crystal & space group & system & functional & remark & result \\
\hline
vacant O site in amorphous In–Ga–Zn oxide (In:Ga:Zn = 2:1:3) & - & 162-atom supercell, sample 4, E$_{F}$ at the CBM, referenced to ½O$_{2}$ & HSE06 & a learned potential made the glass; not checked against measurements & min. E$_{f}$ over sites (charge state 0) 2.45 eV \\
the gas-phase reaction GeH2(thf) → GeH2 + THF & - & thf: tetrahydrofuran & CCSD(T)//PBE0-D3(BJ) & not checked against measurements & bond strength as the dissociation enthalpy at T = 298 K 74.9 kJ mol⁻¹ \\
SnO2 (P42/mnm) with P on 6.25% of the Sn sites (1.7×10²¹ cm⁻³) & - & periodic array of neutral dopants, at the undoped r2SCAN lattice, no spin-orbit coupling & HSE06 on r2SCAN geometries & not checked against measurements & Fermi energy referenced to the CBM (RBA, dopant-free host, same electron density) 1.620 eV; rigid-band density of states at the Fermi level of the undoped host at the same electron concentration 2.1e+21 per eV per cm³ \\
PtAl & P2$_{1}$3, no. 198 & native Al interstitial & PBEsol + defect scattering theory & not checked against measurements; only the initial slope, as a whole at.% may add far less; may not be converged with the cell's size; a host atom left its site as it relaxed & dρ_0/dc (c → 0) 66.3 μΩ cm per at.% \\
epitaxial Ru strained to the in-plane lattice of Ni(111) & - & 3-monolayer film & r2SCAN+rVV10 & - & Φ 5.35 eV; shortest distance between the first layer and substrate Ni atoms 2.59 angstrom; Bader charge per atom in the first layer -0.02 e; layer-resolved Hirshfeld spin moment per atom of the top layer, absolute value 0.05 μB; d-band center (ε$_{d}$) of the topmost layer relative to E$_{F}$ -1.95 eV \\
gas-phase DEA reaction e⁻ + RuCl → Ru⁻ + Cl & - & - & CCSD(T)//ωB97X-D3(BJ) & not checked against measurements; includes a large, rough spin-orbit shift; an atom's spin-orbit lowering may be too small & thermochemical onset at 0 K 2.61 eV \\
PBr$_{2}$ + Br⁻ channel of DEA to gaseous PBr$_{3}$ & - & - & B2GP-PLYP-D3(BJ)//ωB97X-D3(BJ) & not checked against measurements & thermochemical onset at 0 K -0.71 eV \\
amorphous In-Ga-Zn-O (In:Ga:Zn = 1:4:1) & - & In atom (bonded to 6 O at 2.10 to 2.34 Å), quenched structure 1, no defects & HSE06 on r2SCAN geometries & such values missed their lab check, which had only other elements; a learned potential made the glass & quadrupole coupling constant C_Q of ¹¹⁵In -208 MHz \\
neutral O atom interacting with a neutral Rb atom in vacuum & - & best candidate found for the electronic ground state & scalar-relativistic r2SCAN & - & HOMO energy at 1.6 Å -4.32 eV; HOMO energy at 1.8 Å -4.95 eV; HOMO energy at 2 Å -4.31 eV \\
the gas-phase dissociation SnF4(NCMe) → SnF3(NCMe) + F & - & NCMe: acetonitrile & r2SCAN-D4//ωB97X-D3(BJ) & not checked against measurements & bond strength (BDE, 0 K) 4.71 eV \\
InP (space group F-43m) doped with 7.3×10²⁰ cm⁻³ Be occupying 3.7% of the In sublattice & - & periodically repeated neutral impurity, at the pure host's r2SCAN+rVV10 lattice constants, SOC not included & LAK on r2SCAN geometries & the same calculation in HSE06 missed its lab check & blue shift of the absorption edge 0.341 eV; optical effective mass of holes m*$_{opt}$ 0.569 m₀; unscreened free-carrier plasma energy 1.33 eV \\
polar Pca2₁ orthorhombic HfO$_{2}$ & - & (111) film at -1% in-plane biaxial strain, single-domain switching via the tetragonal structure & HSE06 on r2SCAN+rVV10 geometries & not checked against measurements & ferroelectric switching barrier 74.6 meV per formula unit \\
the gas-phase dissociative ionization e⁻ + RhH(CO)2 → RhH(CO)⁺ + CO + 2 e⁻ & - & - & r2SCAN-D4//ωB97X-D3(BJ) & not checked against measurements & thermochemical onset at 0 K 10.14 eV \\
ZnInGaO$_{4}$ & R3m, no. 160 & Si on the Ga site, ordered structure, +1 charge state, defect concentration 1×10²⁰ cm⁻³, electron-phonon scattering neglected & r2SCAN + T-matrix and Boltzmann transport & this method missed its lab check on dopants that give free carriers; the defect's scattering is probably a little low; the real, disordered material conducts heat much less well & in-plane (⊥ c) lattice thermal conductivity at 300 K 25.7 W/(m K); κ$_{ph}$(300 K) along c 19.0 W/(m K) \\
Al$_{2}$O$_{3}$/In$_{0.5}$Ga$_{0.5}$As(001) with the substrate ending in a cation plane & - & Ga atom (bonded to 3 As at 2.38 to 2.44 Å; 3.2 Å from the defect's centre; 3.9 Å into the In0.5Ga0.5As from the interface) at an As vacancy (charge +1; 1.9 Å into the In0.5Ga0.5As from the interface) in a stack & HSE06 & one small model of the interface; the alloy is an ordered stand-in & gallium partial atomic charge (IAO scheme, ground state) 0.24 e \\
gas-phase dissociative ionization e⁻ + ZrCpH3 → ZrCpH2 + H⁺ + 2 e⁻ & - & - & B2GP-PLYP-D3(BJ)//ωB97X-D3(BJ) & not checked against measurements & thermochemical onset at 0 K 16.62 eV \\